Computed values

rutile stannic oxide in P42/mnm, tetragonal, antimony substitutional on tin next to an indium substitutional on tin, charge +1, spin 1/2, about Cs symmetry, nucleus: Sn with 6 O at 1.99 to 2.15 Å, 2.15 Å from the atom with the most spin; HSE (remark: the isotropic part lacks core polarization); isotropic ¹¹⁹Sn hyperfine coupling a: 115 MHz; axial ¹¹⁹Sn hyperfine coupling b (A∥ = a + 2b): 4.53 MHz